DFT results

| Formula | Space group | Method | Volume per atom [Å³/atom] |
|---|---|---|---|
| Ti3InSi2 | P4/mmm | DFT (r2SCAN) | 16 |